Calculated properties

We ran r2SCAN + T-matrix and Boltzmann transport on Hf on Zn's site in ZnInGaO4 (R3m) (ordered model, charge +2, no free-carrier scattering, 1e20 defects/cm³) (remark: this method missed its lab check on dopants that give free carriers; the defect's scattering is probably a little low; the real, disordered material conducts heat much less well) and found that its in-plane (⊥ c) lattice thermal conductivity at 300 K is 20.9 W/mK and its c-axis lattice thermal conductivity κ_L at 300 K is 16.6 W/mK.
When V_O in bixbyite In2O3 (charge +2, defect conc. 1E20 cm-3, w/o free-carrier scattering) is calculated with HSE06 (partly with r2SCAN force constants) + T-matrix and Boltzmann transport (remark: the same calculation in r2SCAN missed its lab check on dopants that give free carriers; the defect's scattering is probably a little low; the change in the bonds probably reaches beyond the atoms calculated; a lower structure may have been missed; this charge state may not be the stable one), the lattice contribution to thermal conductivity at 300 K including boundary scattering with L_b = 20 nm is 3.41 W/mK, the lattice contribution to thermal conductivity at 300 K including boundary scattering with L_b = 100 nm is 5.44 W/mK and the lattice contribution to thermal conductivity at 300 K including boundary scattering with L_b = 1000 nm is 8.93 W/mK.
We ran HSE06 (partly with r2SCAN force constants) + T-matrix and Boltzmann transport on a Cl_C center in cubic diamond (C) (defect charge -1, spin moment 2 μ_B, phonon-electron scattering not included) (remark: the same calculation in r2SCAN missed its lab check on dopants that give free carriers; leaves out scattering by the defect's spin or reorientation; rough, as it's largely extrapolated to long waves; from a small supercell, whose images affect the defect strongly) and found that its phononic thermal conductivity at 300 K with 1 × 10²¹ defects per cubic centimetre is 236 W/mK.
We ran PBEsol (partly with r2SCAN force constants) + T-matrix and Boltzmann transport on a Ni_Al center in alpha-Al2O3 (R-3c) (q = +1, defect density 1×10²⁰ cm⁻³, without phonon-carrier scattering, orientational average) (remark: the same calculation in r2SCAN missed its lab check on dopants that give free carriers; the defect's scattering is probably a little low) and found that its lattice thermal conductivity at 300 K with defect scattering from force-constant changes only is 34.6 W/mK.
When Pd on C's site in 4H-SiC (P63mc) (4H polytype, hexagonal (h) C site, charge +2, no free-carrier scattering, 1e20 defects/cm³) is calculated with HSE06 (partly with r2SCAN force constants) + T-matrix and Boltzmann transport (remark: the same calculation in r2SCAN missed its lab check on dopants that give free carriers; the defect's scattering is probably a little low; from a small supercell, whose images affect the defect strongly), the in-plane (⊥ c) lattice thermal conductivity at 300 K is 173 W/mK and the c-axis lattice thermal conductivity κ_L at 300 K is 154 W/mK.
We ran r2SCAN + T-matrix and Boltzmann transport on Ag on Si's site in diamond cubic Si (Fd-3m) (charge +1, no free-carrier scattering) (remark: this method missed its lab check on dopants that give free carriers; may not be converged in the phonon mesh; rough, as its electronic state depends on the k-points; sensitive to a small gap between the defect's levels) and found that its lattice thermal conductivity at 300 K for a defect concentration of 1 × 10¹⁷ cm⁻³ is 162 W/mK, its lattice thermal conductivity κ_L (300 K, 1e18 defects/cm³) is 146 W/mK, its lattice thermal conductivity (LTC) with 1 × 10^19 defects/cm^3 at T = 300 K is 101 W/mK and its κ_latt(300 K) at a defect concentration of 1×10²⁰ cm⁻³ is 40.4 W/mK.
When a P_N center in AlN (q = +1, spin 1/2, defects at 1×10²⁶ m⁻³, phonon-electron scattering omitted, mean over crystal directions) is calculated with HSE06 (partly with r2SCAN force constants) + T-matrix and Boltzmann transport (remark: the same calculation in r2SCAN missed its lab check on dopants that give free carriers; the defect's scattering is probably a little low; leaves out scattering by the defect's spin or reorientation), the lattice contribution to thermal conductivity at 300 K including boundary scattering with L_b = 20 nm is 25.7 W/mK, the lattice contribution to thermal conductivity at 300 K including boundary scattering with L_b = 100 nm is 48.4 W/mK and the lattice contribution to thermal conductivity at 300 K including boundary scattering with L_b = 1000 nm is 76.1 W/mK.
When a Mn_Mg center in MgO (1×10^20 uncharged defects per cm³, each with 5 unpaired electrons) is calculated with PBEsol (partly with r2SCAN force constants) + T-matrix and Boltzmann transport (remark: the same calculation in r2SCAN missed its lab check; leaves out scattering by the defect's spin or reorientation), the lattice contribution to thermal conductivity at 300 K including boundary scattering with L_b = 20 nm is 18.3 W/mK, the lattice contribution to thermal conductivity at 300 K including boundary scattering with L_b = 100 nm is 28.8 W/mK and the lattice contribution to thermal conductivity at 300 K including boundary scattering with L_b = 1000 nm is 38.0 W/mK.
When a Zn_i center in beta-N4Si3 (charge state +2, free-carrier scattering neglected, directionally averaged) is calculated with r2SCAN + T-matrix and Boltzmann transport (remark: this method missed its lab check on dopants that give free carriers; the defect's scattering is probably a little low; this method makes the pure crystal's conductivity far too high; rough, as an atom is too loosely held to be harmonic), the lattice thermal conductivity at 300 K for a defect concentration of 1 × 10¹⁷ cm⁻³ is 205 W/mK, the lattice thermal conductivity κ_L (300 K, 1e18 defects/cm³) is 202 W/mK, the lattice thermal conductivity (LTC) with 1 × 10^19 defects/cm^3 at T = 300 K is 187 W/mK, the κ_latt(300 K) at a defect concentration of 1×10²⁰ cm⁻³ is 131 W/mK and the phononic thermal conductivity at 300 K with 1 × 10²¹ defects per cubic centimetre is 51.0 W/mK.
When a Sb_P center in InP (charge q = 0, n_def = 1×10²⁰ cm⁻³) is calculated with PBEsol (partly with r2SCAN force constants) + T-matrix and Boltzmann transport (remark: the same calculation in r2SCAN missed its lab check), the LTC at 300 K with the defect modelled solely by its mass difference ΔM is 28.1 W/mK and the lattice thermal conductivity at 300 K with defect scattering from force-constant changes only is 35.1 W/mK.
We ran PBEsol (partly with r2SCAN force constants) + T-matrix and Boltzmann transport on a N_O center in OZn (charge -1, defect conc. 1E20 cm-3, w/o free-carrier scattering) (remark: the same calculation in r2SCAN missed its lab check on dopants that give free carriers; the defect's scattering is probably a little low) and found that its in-plane (⊥ c) lattice thermal conductivity at 300 K is 42.8 W/mK and its c-axis lattice thermal conductivity κ_L at 300 K is 46.2 W/mK.
When a Ni_i center in GaN (defect charge +2, spin moment 2 μ_B, concentration 1·10²⁰ cm⁻³, neglecting scattering by free electrons and holes) is calculated with r2SCAN + T-matrix and Boltzmann transport (remark: this method missed its lab check on dopants that give free carriers; the defect's scattering is probably a little low; leaves out scattering by the defect's spin or reorientation), the in-plane (⊥ c) lattice thermal conductivity at 300 K is 121 W/mK and the c-axis lattice thermal conductivity κ_L at 300 K is 114 W/mK.